NiPtGa4 [P4/mmm] by r2SCAN meta-GGA => lightness (L*) 78, a* (CIELAB colour) 11, CIE b* 9, CIE 1976 a,b chroma 14
Ba3Tl4Sb4 [Immm] by r²SCAN+rVV10 => ρ × λ (worst axis) 74.8 ×10⁻¹⁶ Ω m²
Y4ZnGa3 [Imm2] by r2SCAN meta-GGA => per-atom electron population of the occupied Ga(4p) states 2.6, centre of gravity of the occupied Ga 4p states with respect to the Fermi energy -1.79 eV
Pr8B7Cl7 [P-1] by r2SCAN meta-GGA => reflectivity at 450 nm 31 %, reflectivity at 550 nm 32 %, reflectivity at 633 nm 35 %, reflectivity at 650 nm 36 %
SrIn5Al [P4/mmm] by r2SCAN meta-GGA => minimum indium–aluminum bond distance d_min 2.92 Å, first-neighbor distance r(In–In) 3.11 Å, minimum strontium–indium bond distance d_min 3.37 Å
Ca2YHfBi4 [P2/m] by r²SCAN+rVV10 => reflectivity at 450 nm 31 %, reflectivity at 550 nm 34 %, reflectivity at 633 nm 42 %, reflectivity at 650 nm 44 %
Mn17S18 [R-3m] by r2SCAN meta-GGA => per-atom electron population of the occupied Mn(3d) states 5.3, centre of gravity of the occupied Mn 3d states with respect to the Fermi energy -2.75 eV, per-atom electron population of the occupied S(3p) states 5.0, centre of gravity of the occupied S 3p states with respect to the Fermi energy -3.45 eV
SiO2 [Cm] by r2SCAN meta-GGA => me* 0.68 mₑ; vs experiment: SiO2 (amorphous): electron mass 0.5 m_e (film, tunnelling effective mass, thermally grown thin oxide, Fowler-Nordheim tunnelling)